DFT results

PBEsol gives Ca3BBiO3 in P63/mmc, #194 a bulk modulus K of 62 GPa.
HSE06+D3(BJ) gives AsSeI in P21/m a bulk modulus K of 24 GPa.
PBEsol predicts that ZnHg3Se2Te2 in Pmm2, #25 has a bulk modulus K of 48 GPa.
PET-MAD-S 1.6 (machine-learned potential) predicts that CaMg5Sb4 in P-3m1 has a bulk modulus K of 42 GPa.
SevenNet-0 (machine-learned potential) gives Ag7CuBa4 in Fmm2, #42 a bulk modulus K of 34 GPa.
PBEsol predicts that ScYF6 in Fm-3m, #225 has a bulk modulus K of 86 GPa.
MACE-MPA-0 (machine-learned potential) gives GaSc5N6 in P2/m, #10 a bulk modulus K of 196 GPa.
PET-OMAD-S (machine-learned potential) predicts that RuVAs in F-43m, #216 has a bulk modulus K of 181 GPa.